Simulation summary

compound & symmetry & system & theory & result \\
\hline
Ge1 Mn2 & P6$_{3}$/mmc, no. 194 & Si substitutional on Ge, 1 in 12 & HSE12s & density of states within about 0.4 eV of the Fermi level 0.378 states/eV per atom; spin polarisation near the Fermi level -45.63 %; net spin moment of the cell 83.11 μB; largest spin moment on one atom 3.722 μB \\
As2 Ba5 & P$\bar{1}$, no. 2 & neutral Ba-site vacancy (4-fold site), 28-atom cell, As-rich & r2SCAN & formation energy -0.2 eV \\